{"formula": "β-Si3N4(10-10) with 0.8 HF/nm² adsorbed on the bare surface", "case": "1.32 nm² cell", "xc": "r²SCAN+rVV10", "remark": "a rebuilt layer, which a real surface needn't reach; from a provisional projection", "mean F-Si ICOHP (added F bonded to 1 Si) [eV]": -8.88, "mean F-Si bond order ICOBI (added F bonded to 1 Si)": 0.67}
{"formula": "4H-silicon carbide", "case": "substitutional Mo impurity at the Si site, in its lowest form at each charge", "xc": "DD-r²SCAN", "remark": "not checked against measurements", "lowest principal value of the elastic dipole (positive if it expands the crystal) (charge +2, Fermi level at the valence band top) [eV]": 0.6, "middle principal value of the elastic dipole (positive if it expands the crystal) (charge +2, Fermi level at the valence band top) [eV]": 11.1, "highest principal value of the elastic dipole (positive if it expands the crystal) (charge +2, Fermi level at the valence band top) [eV]": 11.1}
{"formula": "aluminum nitride (AlN)", "case": "N on the Al site, charge +1, spin 1/2, about Cs symmetry, nucleus: N with 1 N at 1.44 Å and 3 Al at 1.98 to 2.11 Å, 1.44 Å from the atom with the most spin", "xc": "r²SCAN on HSE06 geometries", "remark": "in a test radical the isotropic part was over 25% off the all-electron value", "isotropic ¹⁴N hyperfine coupling a [MHz]": 2.69, "axial ¹⁴N hyperfine coupling b (A∥ = a + 2b) [MHz]": 4.03}
{"formula": "reactant complex of the gas-phase ligand exchange MoH2Cp2 + Al(CH3)2Cl → MoHCp2Cl + AlH(CH3)2", "case": "singlet", "xc": "ωB97X-D3(BJ)", "entropy at 298 K and 1 bar relative to the separated reactants [J/(mol K)]": -202.3, "Mo-Al distance (additional bond between the two reactants) [Å]": 2.86, "Mo-Al Mayer bond order (additional bond between the two reactants)": 0.32, "total Hirshfeld charge on the first reactant's atoms [e]": 0.44}